Q: What does HISS give for the (0 1 0) surface plane of Ti3C in Immm, no. 71 (t_film = 12.5 Å)?
A: The theoretical band gap is 0.0 eV.